DFT results

When a surface Si atom (bonded to Cl and 2 Si, and to C of the adsorbate; 1.9 Å below the adsorbate-free surface's top heavy atom; one of 2 alike) beside reacted CH2 (inserted into a surface Si-Si bond) on Cl/Si(100)-(2×1) (1 ML, one Cl per dimer atom) (adsorbate coverage of 0.85 per nm²) is calculated with HSE06 ΔSCF on r²SCAN+rVV10 geometries (remark: other products may be lower), the core-level Si 2p3/2 binding energy (from the vacuum level of the adsorbate-free surface, calibrated to one measured line) is 106.03 eV and the core-level Si 2p3/2 binding-energy shift (relative to the substrate's own line) is 0.96 eV. We ran HSE06 ΔSCF on r²SCAN+rVV10 geometries on a surface Si atom (bonded to Si and 2 Ge, and to Cl of the adsorbate; 0.7 Å below the adsorbate-free surface's top heavy atom) beside intact adsorbed SiMe3Cl on bare Si0.5Ge0.5(100), with buckled dimers (p(2×2)) (coverage 0.82 per nm²) (remark: its lab check passed, but had no case like this; one random arrangement of the alloy; at best metastable, as a reacted form is lower) and found that its core-level Si 2p3/2 binding energy (from the vacuum level of the adsorbate-free surface, calibrated to one measured line) is 105.03 eV and its core-level Si 2p3/2 binding-energy shift (relative to the substrate's own line) is 0.81 eV. When a Si atom (bonded to 2 F, and to 2 Si of the surface) of intact adsorbed SiF2 on clean C54-TiSi2(001) (adsorbate coverage of 0.64 per nm²) is calculated with RPBE ΔSCF on r²SCAN+rVV10 geometries (remark: its lab check passed, but had no case like this; the thin slab distorts; the surface is metastable, as it has a lower form; a bond of the surface opens), the core-level Si 2p3/2 binding energy (from the Fermi level, calibrated to one measured line) is 100.72 eV and the core-level Si 2p3/2 binding-energy shift (relative to the substrate's own line) is 1.64 eV. When a Si atom (bonded to 2 Cl, and to O of the surface) of intact adsorbed SiCl2 on hydroxylated α-quartz SiO2(0001) (9.7 geminal OH/nm²) (adsorbate coverage of 0.70 per nm²) is calculated with PBEsol ΔSCF on r²SCAN+rVV10 geometries (remark: its lab check passed, but had no case like this), the core-level Si 2p3/2 binding energy (from the vacuum level of the adsorbate-free surface, calibrated to one measured line) is 107.62 eV and the core-level Si 2p3/2 binding-energy shift (relative to the substrate's own line) is -0.82 eV. When a Si atom (in H8NSi3; bonded to 2 H and N, and to N of the surface) of the adsorbed product of the step N-H* + SiH3(NSi2H6) → N-SiH2(NSi2H6)* + H2 on β-Si3N4(0001) surface with 6.0 NH2 and 6.0 NH groups per nm² (adsorbate coverage of 0.67 per nm²) is calculated with PBEsol ΔSCF on r²SCAN+rVV10 geometries (remark: its lab check passed, but had no case like this; the product may have lower forms), the core-level Si 2p3/2 binding energy (from the vacuum level of the adsorbate-free surface, calibrated to one measured line) is 105.26 eV and the core-level Si 2p3/2 binding-energy shift (relative to the substrate's own line) is 0.71 eV. When a Si atom (bonded to 3 H and N, and to O of the surface) of intact adsorbed trisilylamine on clean m-ZrO2(-111) (adsorbate coverage of 0.75 per nm²) is calculated with r²SCAN ΔSCF on r²SCAN+rVV10 geometries (remark: its lab check passed, but had no case like this; at best metastable, as a reacted form is lower), the core-level Si 2p3/2 binding energy (from the vacuum level of the adsorbate-free surface, calibrated to one measured line) is 105.70 eV.